Calculated properties

monoclinic Na$_2$SnH$_2$F$_8$ (C2/m, No. 12) was studied in DFT (r2SCAN), where its electron mass (at 11° from the normal to the ab plane) equals 0.71 m_e, its electron mass (along b) equals 0.74 m_e and its electron mass (at 11° from a) equals 0.75 m_e. Within DFT (r2SCAN), orthorhombic Ag$_2$GaSbS$_4$ (Pmn2$_1$, No. 31) is found to have an electron mass (along c) of 0.34 m_e, an electron mass (along a) of 0.50 m_e and an electron mass (along b) of 0.80 m_e.